Formula & Symmetry & Case & Functional & Average DOS within approximately ±0.4 eV of the Fermi level [states/eV per atom] \\
\hline
trigonal Ga3Al3N5P & P3m1 & lead at the aluminum position (site 2 of 3), substitution level 1/9 & PBEsol+D3(BJ) & 0.091 \\
rock-salt YSb & Fm-3m & - & vdW-DF2 & 0.143 \\